According to DFT-r2SCAN, Rb2Mo3O9(TeO3) (space group R3, no. 146) has a compression modulus of 36 GPa.
At the optB86b-vdW level, Pb2Bi (space group P-3m1) shows a net magnetization of 0.00 μB/atom.
According to DFT-HSE06, Ba2MgB3C3O9N3 (space group R3, no. 146) has a net magnetization of 0.00 μB/atom.
According to optB86b-vdW, BeRe2O8 (space group P-3m1, no. 164) has an average volume per atom of 14.0 Å³/atom.
At the DFT-r2SCAN level, RbMo2O4 (space group P1, no. 1) shows a formation energy of -2.05 eV atom⁻¹.
According to DFT-r2SCAN, Zr6Ti2Re (space group C2/m, no. 12) has a net magnetization of 0.00 μB/atom.
At the r²SCAN+U level, NaCuO2 (space group P21/c) shows a net magnetization of 0.00 μB/atom.
According to DFT-HSE06, BaGe2PN5 (space group P212121, no. 19) has a calculated smallest valence-to-conduction band separation at the same k-point of 4.06 eV.
At the DFT-r2SCAN level, VO(PO4) (space group P4/nmm, no. 129) shows a net magnetization of 0.00 μB/atom.
According to r²SCAN+rVV10, a (100) slab of AlAs (space group Pbam, no. 55) has an ionization energy of 5.68 eV. In the lab, AlAs (F-43m) shows an ionisation energy of 6 eV.
According to G0W0 with the Bethe-Salpeter equation (from r²SCAN), BPH4 (space group Amm2, no. 38) has a calculated optical band gap (G0W0-BSE) of 6.10 eV, a G0W0-BSE energy of the first direct exciton of 6.18 eV and a calculated electron–hole binding energy counted in the optical gap E_opt of 1.05 eV.
According to Boltzmann equation in r²SCAN, MgZn2O3 (space group Cmc21) has a ratio of coherence conductivity κ_c to total lattice thermal conductivity κ_L at 300 K (BTE with the r2SCAN functional) of 0.77 %, a lattice thermal conductivity anisotropy ratio κ_max/κ_min at 300 K (BTE, r2SCAN) of 1.25, a lowest directional κ_L at 300 K (r2SCAN, phonon BTE) of 23.91 W m-1 K-1, an average phonon linewidth-to-frequency ratio at 300 K from the Boltzmann transport equation with r2SCAN of 0.95 %, an average lattice thermal conductivity at 300 K from the Boltzmann transport equation with r2SCAN of 26.33 W m-1 K-1 and a r²SCAN κ_l,avg at T = 300 K and grain size d = 20 nm of 6 W m-1 K-1.